Simulation summary

clean TiN(100) surface, reaction MoO2Cl2 → MoO2Cl2* (between the inhibitors) at a full inhibitor layer of 1-hexyne (bound by BuCCH → C6H9* + ½ H2; 5.6 per nm²), less one molecule per cell,, 1.78 nm² cell
functional: r²SCAN+rVV10
remark: not checked against measurements; the top may be a constrained point on the way into the layer
E$_{TS}$ relative to the separated reactants: -0.44 eV
activation energy E$_a$ referenced to the adsorbed state: 0.24 eV

Co interstitial in a-Si$_3$N$_4$, charge +2, Fermi level at mid-gap, mean over cells' lowest sites
functional: DD-PBE0 on r²SCAN geometries
remark: not checked against measurements; a learned potential made the glass; the guest binds to a flaw of the glass in some cells
solution energy relative to an isolated Co atom: -2.09 eV